Compound; Symmetry; System; Functional; Result
RuSn; P63/mmc; -; PBEsol+DMFT; "largest lasting moment of a d shell in the paramagnet 0.162 μB; largest instantaneous moment of a d shell 1.497 μB; mass enhancement of the quasiparticles 1.200"
tetragonal LiBa₄CuC₂O₁₀; I4̄2m; -; PBEsol+DMFT; "largest lasting moment of a d shell in the paramagnet 0.013 μB; largest instantaneous moment of a d shell 0.808 μB"
RuIr3; Fmmm; -; PBEsol+DMFT; "largest lasting moment of a d shell in the paramagnet 0.112 μB; largest instantaneous moment of a d shell 1.558 μB; mass enhancement of the quasiparticles 1.059"
Lu2CoNi3; R-3m; -; PBEsol+DMFT; "largest lasting moment of a d shell in the paramagnet 0.476 μB; largest instantaneous moment of a d shell 1.492 μB; mass enhancement of the quasiparticles 1.566"
Y4FeRuNi2; I4/mmm; -; PBEsol+DMFT; "largest lasting moment of a d shell in the paramagnet 1.207 μB; largest instantaneous moment of a d shell 2.048 μB; mass enhancement of the quasiparticles 1.677"
tetragonal CaIrCoSi₂; I4̄m2; -; PBEsol+DMFT; "largest lasting moment of a d shell in the paramagnet 0.070 μB; largest instantaneous moment of a d shell 1.355 μB; mass enhancement of the quasiparticles 1.123"
zinc-blende MnN; F-43m; -; PBEsol+DMFT; "largest lasting moment of a d shell in the paramagnet 1.282 μB; largest instantaneous moment of a d shell 2.322 μB; mass enhancement of the quasiparticles 2.813"
L10 MnPd; -; biaxially strained by -0.5% in the (001) plane; PBEsol+DMFT; "largest lasting moment of a d shell in the paramagnet 3.960 μB; largest instantaneous moment of a d shell 4.044 μB"